Calculated properties

1. (101) surface of α-cristobalite SiO₂ with 4.9 Q³ silanols/nm², band of the C-O stretch of CO bonded to Ru (the higher in wavenumber of 2 such; one mode per cell) at the reacting site before the step O-Ru(C5H5)(CO)2* + H2O → O-Ru(OH)(CO)2* + CpH (earlier: RuCpEt(CO)2 binds at O-H and loses Et as C2H6), 1.6 nm² cell: r²SCAN+rVV10 (remark: not checked against measurements) per-cell infrared absorption intensity for light polarized normal to the surface 0.1 km/mol